Computed values

| Crystal | System | Method | Remark | ¹⁷O quadrupolar coupling constant C_Q [MHz] |
|---|---|---|---|---|
| a-In–Ga–Zn–O with cation ratio In:Ga:Zn = 5:1:3 | O atom (bonded to 3 In and 1 Ga; 3.17 Å from the defect) at an O vacancy holding two H (charge +2; as one H on metal and a hydroxyl; the missing O was bonded to 2 In and 2 Zn; nearest metals In at 1.9 Å, Zn at 2.1 Å, Zn at 2.2 Å, In at 2.6 Å and Zn at 3.7 Å) | HSE06 on r²SCAN geometries | such values missed their lab check; a learned potential made the glass | -1.39 |